First-principles data

Crystal, Symmetry, Theory, Result
Na5InCl6, C2/m, r²SCAN+rVV10, electron mass (along b) 0.64 m_e; electron mass (at 6° from a) 0.65 m_e; electron mass (at 6° from the normal to the ab plane) 3.0 m_e
C₁₀H₁₀N₄, P1̄, r²SCAN+rVV10, electron mass (at 3° from c) 1.3 m_e; electron mass (at 10° from b) 13 m_e; electron mass (at 8° from the normal to the bc plane) 17 m_e